| Formula | Symmetry | System | Theory | Remark | Result |
|---|---|---|---|---|---|
| β-gallium oxide | - | Au_i defect | HSE06 | this charge state isn't settled | nearest-neighbour Au–O distance, charge state +3 1.94 Å; nearest-neighbour Au–O distance, charge state +1 1.96 Å |
| hafnium oxide | P4_2/nmc, no. 137 | Au_Hf defect | DD-RSH-CAM | this charge state isn't settled | nearest-neighbour Au–O distance, charge state -3 2.41 Å; off-center distance of the Au dopant, charge state -3 0.02 Å |
| monoclinic ZrO2 | P21/c | Au on Zr's site | DD-RSH-CAM | - | nearest-neighbour Au–O distance, charge state -3 1.98 Å; off-center distance of the Au dopant, charge state -3 1.21 Å |